Computed values

Within r2SCAN meta-GGA, La2GdAcO6 (No. 4) is found to have a density of 7.43 g/cm³, an energy above competing phases of 56 meV/atom and a cohesive energy of 6.86 eV/atom.
Within r2SCAN meta-GGA, Na3ScV2O8 (P-3) is found to have a density of 3.09 g/cm³, an energy above competing phases of 26 meV/atom and a cohesive energy of 5.52 eV/atom.
Within r2SCAN+rVV10, CsRbPtGe (No. 160) is found to have a density of 4.91 g/cm³ and a cohesive energy of 3.19 eV/atom.
LiVMoO6 (Cm) was studied in r2SCAN+U, where its density equals 3.97 g/cm³ and its energy above competing phases equals 11 meV/atom.
BaNH (I4mm) was studied in r2SCAN+rVV10, where its density equals 4.92 g/cm³, its energy above competing phases equals -85 meV/atom and its cohesive energy equals 3.91 eV/atom.
Mg2PtO4 (Imma) was studied in r2SCAN meta-GGA, where its density equals 6.60 g/cm³, its energy above competing phases equals 11 meV/atom and its cohesive energy equals 4.92 eV/atom.
Within r2SCAN+rVV10, AgAlSeS (No. 156) is found to have a density of 5.21 g/cm³, an energy above competing phases of 67 meV/atom and a cohesive energy of 3.91 eV/atom.
RbSnCl3 (rubidium trichlorostannate) (No. 62) was studied in r2SCAN+rVV10, where its density equals 3.56 g/cm³, its energy above competing phases equals -7 meV/atom and its cohesive energy equals 3.33 eV/atom.